Computed values

| formula | system | method | remark | result |
|---|---|---|---|---|
| amorphous In-Ga-Zn oxide (In:Ga:Zn = 2:1:2) | metal with a share of the trapped electrons at interstitial H (charge -1; with two electrons trapped on metals) | LAK ΔSCF on r2SCAN geometries | not checked against measurements; a learned potential made the glass; without the cell's charged background, about 0.2 eV higher per unit of positive charge; most sites may ionize in a larger cell; some sites aren't minima in HSE06; most sites include a lasting rearrangement of the glass; most sites are probably less stable than at charge +1 | core-level In 3d binding-energy shift (relative to its element's mean in the defect-free film, mean over 34 sites where that is In) -0.51 eV; core-level In 3d binding-energy shift (relative to its element's mean in the defect-free film, lowest of 34 sites where that is In) -1.04 eV; core-level In 3d binding-energy shift (relative to its element's mean in the defect-free film, highest of 34 sites where that is In) 0.04 eV; core-level In 3d binding-energy shift (relative to its element's mean in the defect-free film, mean over the 8 sites where it's bonded to 3 O) -0.47 eV; core-level In 3d binding-energy shift (relative to its element's mean in the defect-free film, mean over the 16 sites where it's bonded to 4 O) -0.61 eV; core-level In 3d binding-energy shift (relative to its element's mean in the defect-free film, mean over the 9 sites where it's bonded to 5 O) -0.34 eV |
| In-Ga-O in the amorphous phase (In:Ga at. ratio 1:1) | In atom (neighbours O at 2.05, 2.10, 2.18, 2.25 and 2.30 Å; nearest metal Ga at 3.29 Å; 3.49 Å from the defect) at an O vacancy (charge +2; the missing O was bonded to 3 Ga; nearest metals Ga at 2.2 Å, Ga at 2.2 Å, Ga at 2.8 Å, Ga at 2.9 Å and Ga at 3.5 Å) | HSE06 ΔSCF on r2SCAN geometries | not checked against measurements; a learned potential made the glass; without the cell's charged background, about 0.2 eV higher per unit of positive charge | core-level In 3d binding-energy shift (relative to its element's mean in the defect-free film) 0.50 eV |
| amorphous In-Ga-Zn oxide (In:Ga:Zn = 3:2:1) | In atom (with a share of the trapped electrons; neighbours O at 2.15, 2.23, 2.24, 2.26 and 2.61 Å; nearest metal In at 3.12 Å; 4.34 Å from the defect) at interstitial H (charge -1; as a hydroxyl; nearest metals Ga at 2.5 Å, In at 2.6 Å, Zn at 2.6 Å, Zn at 3.0 Å and In at 3.1 Å) | HSE06 ΔSCF on r2SCAN geometries | not checked against measurements; a learned potential made the glass; it may ionize in a larger cell; metals trap two of the electrons, and in HSE06 such forms are almost never as stable as charge +1; includes a lasting rearrangement of the glass; without the cell's charged background, about 0.2 eV higher per unit of positive charge | core-level In 3d binding-energy shift (relative to its element's mean in the defect-free film) -0.36 eV |
| amorphous indium gallium zinc oxide with an atomic ratio of In:Ga:Zn = 2:1:3 | In atom (neighbours O at 2.10, 2.11, 2.15, 2.29 and 2.42 Å; H at 1.90 Å; nearest metal In at 3.15 Å; 1.9 Å from the defect) at an O vacancy holding two H (charge 0; as two H on metals; the missing O was bonded to 2 In and 2 Zn; nearest metals In at 2.2 Å, In at 2.2 Å, Zn at 2.4 Å, Zn at 3.1 Å and Zn at 3.1 Å) | LAK ΔSCF on r2SCAN geometries | not checked against measurements; a learned potential made the glass | core-level In 3d binding-energy shift (relative to its element's mean in the defect-free film) -0.36 eV |